Calculated properties

## manganese(II) phosphate fluoride (Mn2(PO4)F) (C2/c), element: P, hole: whole
HSE06, with a whole hole results
HSE06 P K-edge energy at the first inflection point: 2149.1 eV
energy of the first absorption maximum at the phosphorus K edge calculated with HSE06: 2151.2 eV
cross section σ at the first phosphorus K-edge NEXAFS peak with the HSE06 hybrid functional: 0.646 Mb
HSE06 P K-edge XANES main peak position: 2151.2 eV